DFT results

Compound & Space group & System & Theory & Calculated E$_{gap}$ [eV] & measured \\
\hline
Cs2TeI6 & Fm-3m & on the r2SCAN+rVV10 structure & CAM-B3LYP & 3.87 & optical gap 1.59 eV (approximate, UV-visible diffuse reflectance) \\